DFT results

Within ωB97M-V//r2SCAN+rVV10, tetrakis(dimethylamido)hafnium adsorbed on a full inhibitor layer of bis(dimethylamino)dimethylsilane (bound by SiMe2(NMe2)2 + H* → SiC4H12N* + C2H7N; 2.3 per nm²) on monoclinic ZrO2(-111), hydroxylated (4.5 bridging OH per nm²) (A = 1.33 nm² per cell) (remark: not checked against measurements; the reference layer relaxed to a lower form) is found to have a molecular E_ads, negative for exothermic adsorption of -0.67 eV. Within ωB97M-V//r2SCAN+rVV10, CF3C2H4SH adsorbed on amorphous Si3N4 with 4.3 NH2 and 4.3 NH per nm² (1.16 nm² cell) (remark: not checked against measurements; one patch of a glass that a learned potential made; the slab has a lower form) is found to have a molecular E_ads, negative for exothermic adsorption of -0.78 eV. MoO2Cl2 adsorbed on a full inhibitor layer of bis(dimethylamino)dimethylsilane (bound by SiMe2(NMe2)2 → SiC6H17N2* + ½ H2; 1.9 per nm²), less one molecule per cell, on clean Ru(0001) (A = 1.57 nm² per cell) was studied in r2SCAN+rVV10 (remark: not checked against measurements), where its molecular E_ads, negative for exothermic adsorption equals -3.65 eV. Mo(CO)6 adsorbed on hydrogen-passivated Si0.5Ge0.5(100)-(2×1) surface with a single H on every dimer atom (A = 1.22 nm² per cell) was studied in ωB97M-V//r2SCAN+rVV10 (remark: not checked against measurements; one random arrangement of the alloy), where its molecular E_ads, negative for exothermic adsorption equals -0.52 eV. Bis(ethylbenzene)molybdenum adsorbed on a full inhibitor layer of butanal (bound by butanal → C4H7O* + ½ H2; 4.0 per nm²) on clean W(110) (A = 1.48 nm² per cell) was studied in r2SCAN+rVV10 (remark: not checked against measurements), where its molecular E_ads, negative for exothermic adsorption equals -0.81 eV. Within HSE06-D3(BJ)//r2SCAN+rVV10, methanethiol adsorbed on amorphous SiO2 with 4.1 OH per nm² (1.45 nm² cell) (remark: not checked against measurements; one patch of a glass that a learned potential made; the slab has a lower form) is found to have a molecular E_ads, negative for exothermic adsorption of -0.76 eV. Within optB88-vdW//r2SCAN+rVV10, bis(cyclopentadienyl)dihydridomolybdenum adsorbed on a full inhibitor layer of aniline (bound by aniline → C6H6N* + ½ H2; 4.5 per nm²), less one molecule per cell, on clean TiN(100) surface (A = 1.78 nm² per cell) (remark: not checked against measurements) is found to have a molecular E_ads, negative for exothermic adsorption of -0.71 eV. Within rev-vdW-DF2//r2SCAN+rVV10, (ethylcyclopentadienyl)(pyrrolyl)ruthenium adsorbed on AlN(0001), with NH2 on three in four of the top Al atoms and NH3 on the rest (1.00 nm² cell) (remark: not checked against measurements; the polar slab has an unscreened field) is found to have a molecular E_ads, negative for exothermic adsorption of -0.71 eV. Within r2SCAN+rVV10, MoCl5 adsorbed on a full inhibitor layer of ethanethiol (bound by EtSH + OH* → C2H5S* + H2O; 4.5 per nm²), less one molecule per cell, on amorphous Al2O3 with 7.2 OH per 100 Å² of surface (A = 1.11 nm² per cell) (remark: not checked against measurements; one patch of a glass that a learned potential made; the slab has a lower form) is found to have a molecular E_ads, negative for exothermic adsorption of -1.49 eV. Within r2SCAN+rVV10, MoCl5 adsorbed on a full inhibitor layer of acetic acid (bound by AcOH + OH* → C2H3O2* + H2O; 6.7 per nm²) on amorphous HfO2 with 6.7 OH per nm² (1.19 nm² cell) (remark: not checked against measurements; one patch of a glass that a learned potential made) is found to have a molecular E_ads, negative for exothermic adsorption of -1.37 eV. MoO2Cl2 adsorbed on a full inhibitor layer of bis(dimethylamino)dimethylsilane (bound by SiMe2(NMe2)2 + 2 H* → SiC4H13N* + C2H7N; 2.0 per nm²), less one molecule per cell, on W native oxide, modeled as a-WO3 with 4.1 OH/nm² (A = 1.46 nm² per cell) was studied in ωB97M-V//r2SCAN+rVV10 (remark: not checked against measurements; one patch of a glass that a learned potential made), where its molecular E_ads, negative for exothermic adsorption equals -1.21 eV. Bis(ethylbenzene)molybdenum adsorbed on a full inhibitor layer of butylphosphonic acid (bound by BuPO3H2 → PC4H10O3* + ½ H2; 5.9 per nm²), less one molecule per cell, on clean Mo(110) (A = 1.54 nm² per cell) was studied in optB88-vdW//r2SCAN+rVV10 (remark: not checked against measurements; the reference layer relaxed to a lower form), where its molecular E_ads, negative for exothermic adsorption equals -0.76 eV. Within rev-vdW-DF2//r2SCAN+rVV10, pentakis(dimethylamido)tantalum adsorbed on a full inhibitor layer of butanethiol (bound by BuSH → C4H9S* + ½ H2; 6.1 per nm²), less one molecule per cell, on clean Cu(111) (A = 1.48 nm² per cell) (remark: not checked against measurements) is found to have a molecular E_ads, negative for exothermic adsorption of -0.49 eV.